We ran r²SCAN+rVV10 on a Hf atom (in Cl2H2HfN; bonded to N and 2 Cl, and to 2 O of the surface) of the adsorbed product of the step O-HfCl3* + NH3 → O-HfCl2(NH2)* + HCl (earlier: HfCl4 binds at O-H and loses Cl as HCl) on SiO$_{2}$(101) (α-cristobalite, single SiOH: 4.9 nm⁻²) (adsorbed at a surface density of 0.61 × 10¹⁴ per cm²) (remark: the product may have lower forms) and found that its d_Hf-N is 2.05 Å, its smallest bond length d(Hf–Cl) is 2.33 Å, its largest bonded Hf–Cl distance is 2.39 Å, its shortest Hf–O_surf bond distance is 1.93 Å, its longest Hf–O bond length to the surface is 2.37 Å and its perpendicular height above the outermost heavy atom of the adsorbate-free substrate is 1.3 Å.